crystal & symmetry & method & magnetic moment per atom [Bohr magnetons per atom] \\
\hline
hexagonal Mn2AsP & P-6m2 & r²SCAN & 0.00 \\